1. alpha-cristobalite SiO2 (101) surface, single silanol coverage 4.9 /nm², reaction O-H* + MnCp2 → O-Mn(C5H5)* + CpH (first ligand exchange), 1.63 nm² supercell: r²SCAN+rVV10 d(H–C) at the TS (bond formed) 1.38 Å, d(Mn–O) at the TS (bond formed) 2.07 Å, R(O-H) in the transition-state geometry, bond broken 1.27 Å, length of the shortest of 5 scissile Mn–C bonds in the TS geometry 2.35 Å, TS bond length r(Mn–C), longest of 5 bonds broken in the reaction 3.12 Å, lower bound on the magnitude of the imaginary frequency at the transition state 1059 cm^-1
2. otherwise clean InAs(001)-β2(2×4) surface, reaction PH3(g) + CH3* → PH2* + CH4(g) (exchange with a surface group; the molecule's H atom bonds to the surface group's C atom, and the rest of the molecule stays on the surface) at a surface In atom at the trench's edge, adjacent As-H group, surface supercell of 2.96 nm²: r²SCAN+rVV10 d(H–C) at the TS (bond formed) 1.42 Å, R(P-H) in the transition-state geometry, bond broken 1.77 Å, R(In-C) in the transition-state geometry, bond broken 2.40 Å, lower bound on the magnitude of the imaginary frequency at the transition state 1232 cm^-1
3. OH/H2O-terminated GaN(0001) in a 3:1 ratio over all outermost Ga atoms, reaction O-H* + InMe3 → O-InMe2* + CH4 (first ligand exchange), 1.05 nm² supercell: r²SCAN+rVV10 (remark: other bonds change too; the polar slab has an unscreened field) d(H–C) at the TS (bond formed) 1.48 Å, d(In–O) at the TS (bond formed) 3.14 Å, R(O-H) in the transition-state geometry, bond broken 1.17 Å, R(In-C) in the transition-state geometry, bond broken 2.34 Å, lower bound on the magnitude of the imaginary frequency at the transition state 781 cm^-1